First-principles data

Q: What does r2SCAN+rVV10 give for Co<sub>2</sub>IrLa<sub>6</sub> (space group P-31m)?
A: The ΔH<sub>f</sub> is -0.13 eV per atom.

Q: What does r2SCAN+rVV10 give for Cl<sub>6</sub>KNaPb (space group P-31c)?
A: The ΔH<sub>f</sub> is -1.51 eV per atom.

Q: What does r2SCAN give for La2Pt4AgAs3 (space group P-4m2)?
A: The ΔH<sub>f</sub> is -0.90 eV per atom.

Task: estimate the r2SCAN result for AlTb<sub>2</sub> (space group Pnma).
Answer: ΔH<sub>f</sub> -0.35 eV per atom

Task: estimate the r2SCAN+U result for BaFeMn<sub>2</sub>O<sub>9</sub>Si<sub>2</sub> (space group C2).
Answer: ΔH<sub>f</sub> -2.64 eV per atom

Task: estimate the r2SCAN+rVV10 result for AgHf<sub>4</sub>Te<sub>8</sub> (space group F-43m).
Answer: ΔH<sub>f</sub> -0.84 eV per atom

Task: estimate the r2SCAN result for BaNi<sub>5</sub>Si<sub>2</sub> (space group Immm).
Answer: ΔH<sub>f</sub> -0.32 eV per atom

Task: estimate the r2SCAN+rVV10 result for C20H39N5O7 (space group P1).
Answer: ΔH<sub>f</sub> -0.34 eV per atom